Computed values

* InAlP2 (P-4m2) with 3.12% of the P sites occupied by O (6.8×10²⁰ cm⁻³), ordered alloy, neutral dopants in a periodic supercell, undoped r2SCAN lattice parameters, without SOC: TASK on r2SCAN geometries (remark: not checked against measurements) calculated mean energy of the second-lowest minority-spin impurity band in the gap (above the valence band edge) 2.68 eV, calculated bottom of the second-lowest minority-spin impurity band in the gap (above the valence band edge) 2.36 eV, calculated top of the second-lowest minority-spin impurity band in the gap (above the valence band edge) 2.85 eV, filling of the second-lowest minority-spin impurity band in the gap 0.0 %, share on O of the second-lowest minority-spin impurity band in the gap 2 %, share on O's neighbors of the second-lowest minority-spin impurity band in the gap 39 %